r2SCAN meta-GGA predicts that Si_C near the SiO2/4H-SiC heterointerface, model 3 with both polar faces (0.7 Å into the 4H-SiC from interface 1, the Si face, (0001), of 4H-SiC against SiO2, at a site bonded to 4 Si) (remark: one site in one model; one charge is only metastable; the same calculation in HSE06 missed its lab check) has a Fermi level above the 4H-SiC VBM at which charge states +2 and 0 have equal formation energy of -0.35 eV.